First-principles data

1. the aqueous cleavage of the Si-N bond of Si(NHSiH3)(NH2)2-NHSiH3 (a cluster model of silicon nitride) by H3PO4, 3 further explicit waters, etchant at 1 mol/L, associative path: PBE0-D3(BJ)/SMD//B3LYP-D4 (remark: this method missed its lab check) relative Gibbs energy of the post-reaction complex (25 °C, separated reactants as zero) -54.2 kJ mol⁻¹
2. gaseous Fe(allyl)2, name: bis(allyl)iron: binary-encounter-Bethe (BEB) theory on Hartree-Fock orbitals with an ωB97M-V threshold (remark: not checked against measurements; Hartree-Fock's electronic state may differ from DFT's) 50 eV total electron ionisation (EI) cross-section 16.4 Å², 70 eV total electron ionisation (EI) cross-section 17.6 Å², 100 eV total electron ionisation (EI) cross-section 17.4 Å², 200 eV total electron ionisation (EI) cross-section 14.3 Å², 500 eV total electron ionisation (EI) cross-section 8.67 Å², 1000 eV total electron ionisation (EI) cross-section 5.34 Å²
3. Ni(111) + 4.8 H/nm² (adsorbed on the bare surface), removal of one surface atom as Ni(g), in-plane supercell area: 0.62 nm2: RPBE//r2SCAN+rVV10 (remark: not checked against measurements; an upper bound; its electronic state is in doubt) energy required for removal at the least strongly held site found, any ligands being taken from the surface 5.08 eV
4. Ti_Sc substitution at the Σ5 (210)[001] STGB in Cu3Au-type Al3Sc, areal solute density 0.89 atoms/nm²: r2SCAN + Landauer transport (remark: this method missed its lab check on pure metals' clean boundaries; may not be converged) ΔRA relative to the clean boundary 0.020 fΩ m², Sharvin-corrected specific resistance 1.55 fΩ m², mean electron reflection probability 47.2 %, Landauer conductance per unit area 0.3040 ×10¹⁵ S/m²
5. amorphous Si3N4 bearing 4.3 NH2 groups and 4.3 NH groups per square nanometer, surface Si atom (bonded to 3 N, and to O of the adsorbate; 2.4 Å below the adsorbate-free surface's top heavy atom) beside reacted CO2 (turned into CH2NO2 (with NH2 from the slab, on Si)), adsorbed at a surface density of 0.86 × 10¹⁴ per cm²: r2SCAN+rVV10 (remark: one small patch, and a learned potential made the glass; the surface is metastable, as it has a lower form; other products may be lower) shortest Si–N bond 1.67 Å, longest Si-N bond distance 1.70 Å, length of the Si-O bond to the adsorbed species 1.68 Å
6. amorphous InGaZnO_x (In/Ga/Zn molar ratio 5/1/6), Zn atom (bonded to 4 O; to 5 O without the defect; 3.53 Å from the defect) at interstitial H (charge -1; as a hydroxyl; nearest metals In at 2.6 Å, Zn at 2.6 Å, In at 2.7 Å, Zn at 2.7 Å and In at 2.8 Å): LAK on r2SCAN geometries (remark: such values missed their lab check; a learned potential made the glass; the structure isn't a minimum in HSE06; it may ionize in a larger cell; metals trap two of the electrons, and in HSE06 such forms are almost never as stable as charge +1) ⁶⁷Zn quadrupolar coupling constant C_Q -21.6 MHz
7. amorphous silicon nitride with 20 at.% incorporated H (SiN:H, simulated as Si44N62H26), reaction Si-N + HF → Si-F + H-N of one molecule with one Si-N bond, attack at the Si of one SiN4 unit, 1.8 Å bond taken as typical, leaving N shared by 3 Si at 113° and 140° to this bond: r2SCAN+rVV10 (remark: not checked against measurements; the glass is a bond-switching model) energy of the molecular precursor state relative to the gas-phase molecule plus the empty glass -0.28 eV
8. one Cu atom on a free-standing trigonal-prismatic (1H) NbS2 monolayer missing one S atom from its upper face, adsorption site on approach from below: rev-vdW-DF2 (remark: the same calculation in r2SCAN+rVV10 missed its lab check) z (mid-plane of the sheet = 0) -2.06 Å
9. EtNH2 adsorbed on Si0.5Ge0.5(100)-(2×1), with one H on each dimer atom, intact molecule, surface coverage 0.82 nm^-2: RPBE-D3//r2SCAN+rVV10 (remark: not checked against measurements; one random arrangement of the alloy) ΔE_ads (negative means binding) -0.30 eV
10. ZnInGaO4 (space group R3m), interstitial Mg, ordered model, charge +2, no free-carrier scattering, 1e20 defects/cm³, averaged over directions: PBEsol (partly with r2SCAN force constants) + T-matrix and Boltzmann transport (remark: the same calculation in r2SCAN missed its lab check on dopants that give free carriers; the defect's scattering is probably a little low; the real, disordered material conducts heat much less well) 300 K lattice thermal conductivity with phonon MFPs boundary-limited to 20 nm 4.33 W/(m·K), 300 K lattice thermal conductivity with phonon MFPs boundary-limited to 100 nm 7.19 W/(m·K), 300 K lattice thermal conductivity with phonon MFPs boundary-limited to 1000 nm 12.5 W/(m·K)
11. the reaction Mo(EtCp)* + H* → Mo* + EtCpH* on Mo(110), EtCpH: 1-ethylcyclopentadiene: rev-vdW-DF2 (remark: the saddle is only one stage's, and another may be higher; DFT didn't follow the whole path) molybdenum-carbon distance in the activated complex (bond being broken) 2.89 Å, dTS(C-H), forming bond 1.10 Å, ν_imag of the transition state (magnitude, slab frozen) 109 cm⁻¹, net Bader charge on the adsorbate in the activated complex -1.09 e, change in forward activation energy on including zero-point energy 0.11 eV
12. elemental silicon (Si), Pt substitutional next to a Zn substitutional, N↑ − N↓ equivalent to 0 μB at q = 0 and 1 μB at q = -1: hybrid DFT (HSE06) (remark: other motions may carry the capture; such barriers missed their lab check, and real ones can be far lower) Marcus activation energy for hole capture by the defect in charge state -1 1.05 eV